Computed values

With r²SCAN, we obtain for Vac(Y)× in Al20 V2 Y1 (Fd-3m) (Y-rich regime) a formation enthalpy of 2.43 eV. With r²SCAN, we obtain for the (010) surface of Ba3 Nb2 O18 P4 (P-1) (outermost layer half a layer of BaO2, subsurface O) a perpendicular relaxation of the outermost barium atoms away from the slab's central plane of -0.25 Å. With r2SCAN+rVV10 with HSE06 band edges, we obtain for Mg(Al) in Ag1 Al1 Mg2 Te4 (I-42m) (growth conditions most conducive to defect formation) an E_form at the VBM (q = 0) of 1.29 eV and an E_form at the VBM (q = -1) of 1.46 eV. With HSE06, we obtain for Cl(i) in diamond (carbon) a charge-state transition level (0/+) referenced to the VBM of 2.02 eV, a charge-state transition level (0/+) under the CBM of 3.29 eV, a charge-state transition level (-/0) referenced to the VBM of 3.02 eV and a charge-state transition level (-/0) under the CBM of 2.28 eV.